Calculated properties

| Crystal | System | Theory | Remark | Result |
|---|---|---|---|---|
| Si(110) covered with hydrogen except at the reacting site | band of the Si-Si stretch of SiH3 bonded to Si (mixed with the motion of the slab's own bonds; one mode per cell) at the reacting site after the step SiH3CH3(g) → SiH3* + CH3* (at two bonded surface atoms (bare Si and bare Si)), simulation cell of 1.3 nm² | rev-vdW-DF2 | not checked against measurements; the product may have lower forms; less sure, as it couples to atoms that were held | infrared intensity (per cell, field normal to the surface) 0.0 km/mol |
| bare Al(111) slab | C atom (in C8H13Pt; bonded to 3 H and Pt; one of 2 alike) of the adsorbed product of the step Pt(MeCp)Me3 → Pt(MeCp)Me2* + Me*, coverage = 0.91/nm2 | r2SCAN on r2SCAN+rVV10 geometries | the product may have lower forms | Bader charge of C (ground state) -0.08 e; Bader charge of C (with the core hole, counting its charge) -1.08 e; adsorbate's gain of Bader electrons with the core hole (which overstates the charge transfer) 0.45 |